crystal & symmetry & system & method & remark & work function [eV] & expt. \\
\hline
Co4PdNi & Amm2 & (110) surface, 4.3 Å film & DFT-PBEsol & - & 4.7 & - \\
Cu2AlTeSe2 & Cmc21 & (110) surface, 11.9 Å film & HISS & - & 5.9 & - \\
(100) tetragonal TiRhPtZn surface & I$\bar{4}$m2 & 10.0 Å thick layer & vdW-DF2 & - & 4.9 & - \\
(110) B2 uranium antimonide surface & - & 13.0 Å thick layer & PBEsol+SOC & - & 3.8 & - \\
(10$\bar{1}$0) hexagonal TiRuP surface & P$\bar{6}$2m & 21.5 Å thick layer & DFT-HSE06 & - & 3.9 & - \\
(001) orthorhombic HfRhAl surface & Pnma & 11.2 Å thick layer & r2SCAN+SOC & - & 3.9 & - \\
(100) monoclinic Pd$_2$Au$_6$Al surface & C2/m & 21.1 Å thick layer & DFT-r2SCAN & - & 4.9 & - \\
(110) tetragonal Sc$_2$IrPt surface & P4/mmm & 6.8 Å thick layer & DFT (LDA) & - & 3.9 & - \\
Mg3Ga & Pm-3m & (111) surface, 12.5 Å film & r2SCAN+SOC & - & 3.8 & - \\
cubic ruthenium metal (Ru) & Fm$\bar{3}$m & (110) surface, 16.0 Å thick layer & DFT-r2SCAN & - & 4.4 & Ru (hexagonal close packed, P63/mmc): work function 4.71 eV \\
(100) tetragonal TiWCu surface & P4/nmm & 4.7 Å thick layer & vdW-DF & - & 3.4 & - \\
Y$_6$N$_5$F & - & (010)-oriented slab, approx. thickness: 10 Å, orientation: {110} (parent cubic basis), substitution: In for outermost Y & DFT-PBEsol & - & 4.4 & - \\
(100) tetragonal FeNi$_6$ surface & I4/mmm & 6.1 Å thick layer & DFT-PBEsol & - & 4.6 & - \\
(001) orthorhombic InSn surface & Pmmn & 6.7 Å thick layer & DFT-HSE06 & doubtful & 4.3 & - \\
Hf2Se & - & (0001) film, about 12 Å thick, with Ti for the outermost Hf & DFT-r2SCAN & - & 3.7 & - \\
(100) tetragonal MgAg$_2$Cu surface & I4/mmm & 8.0 Å thick layer & HSE03 & - & 4.0 & - \\
(100) tetragonal Zr$_2$PtNi$_2$ surface & P4/mbm & 3.4 Å thick layer & DFT-PBEsol & - & 4.1 & - \\
(101) tetragonal RuNi$_2$Al$_3$ surface & P4/mmm & 5.6 Å thick layer & BLYP & - & 3.8 & - \\
ScTe$_3$ & - & two-dimensional (2D) nanosheet & mBEEF & - & 4.9 & - \\
(010) monoclinic CuHgO$_2$ surface & C2/m & 7.5 Å thick layer & DFT-r2SCAN & - & 4.9 & - \\
(11$\bar{2}$0) rhombohedral MgSc$_2$O surface & R3m & 4.8 Å thick layer & DFT (LDA) & - & 3.3 & - \\
TiIrCuAl & F-43m & (110) surface, 10.7 Å film & DFT-HSE06 & - & 4.3 & - \\
VCr & - & (010)-oriented slab, approx. thickness: 10 Å, orientation: {110} (parent cubic basis), substitution: Mo for outermost Cr & DFT-r2SCAN & - & 5.0 & - \\
Pt$_5$In & - & (010)-oriented slab, ca. 12 Å thick, outermost platinum exchanged for silver & DFT-r2SCAN & - & 4.2 & - \\